DFT results

Q: What does r2SCAN meta-GGA give for S at the coincidence interface of Rh(111) with Ta-terminated WC-type TaN(0001) (most stable site, one solute atom per 1.00 nm², matched at 16:13 surface cells, rotated by 13.9°, TaN strained by 1.5% and 1.5%) (remark: an idealized interface, with no sites tried inside the TaN)?
A: The shortest S-Rh distance from the solute is 2.32 Å, the shortest S-Ta distance from the solute is 2.56 Å, the Bader charge of the S solute is -0.58 e and the Voronoi volume of the S solute is 13.1 Å³.